First-principles data

According to DFT-r2SCAN, Ca8Ag2Al in No. 12 has an absorptive part of the interband relative permittivity at 0.5 eV of 87, an absorptive part of the interband relative permittivity at 0.75 eV of 59, an absorptive part of the interband relative permittivity at 1 eV of 36, an absorptive part of the interband relative permittivity at 1.25 eV of 23, an absorptive part of the interband relative permittivity at 1.5 eV of 15 and an absorptive part of the interband relative permittivity at 2 eV of 8.9.
According to DFT-r2SCAN, Fe8Si in No. 139 has a μ_0M of 2.28 T and a spin polarization at E_F of -38 %.
According to r2SCAN+rVV10, PtGa2I6Cl2 in No. 12 has a number of 5d electrons per platinum atom in filled states of 8.9, a centroid of the occupied Pt 5d PDOS (E_VBM = 0) of -1.88 eV, a number of 4s electrons per gallium atom in filled states of 1.0, a centroid of the occupied Ga 4s PDOS (E_VBM = 0) of -7.31 eV, a number of 4p electrons per gallium atom in filled states of 1.7 and a number of 5p electrons per iodine atom in filled states of 5.1.
At the DFT-r2SCAN level, V14WAl in Cmmm shows an elastic stiffness constant C44 of 67.4 GPa, an elastic stiffness constant C55 of 30.5 GPa and an elastic stiffness constant C66 of 64.0 GPa.
At the r2SCAN with spin–orbit coupling level, BSeCl in No. 12 shows a VB spin splitting of 0.00 meV, a k-linear spin-splitting coefficient of the valence band of 0.00 eV Å, a conduction-electron spin splitting of 0.00 meV and a conduction-band spin-splitting constant α of 0.00 eV Å.
At the r2SCAN+rVV10 level, ScIrCl6 in No. 5 shows an electron effective mass along [101] of 2.2 m_e, an electron effective mass along b of 5.7 m_e and an electron mass 2° off the [10−1] direction of 15 m_e.
According to r2SCAN+rVV10, ZnSnSbP in No. 24 has a shear modulus of elasticity of 32.8 GPa, a Young modulus of 83.4 GPa, a Poisson coefficient of 0.27, a density of 5.29 g/cc, a bulk modulus of 60.5 GPa and a universal elastic anisotropy index of 0.53.
According to r2SCAN shifted to the HSE06 gap, Rb4SiO4 in No. 15 has an optical absorption edge at 1 μm⁻¹ (direct transitions only) of 5.19 eV, a calculated absorption onset energy minus bandgap of 1.05 eV, an optical absorption edge at 10 μm⁻¹ (direct transitions only) of 5.63 eV, an α at 589 nm (direct transitions only) of 0.00 per μm and an ideal solar conversion efficiency of a 0.5 micron thick PV cell without phonon-assisted absorption of 0.0 %.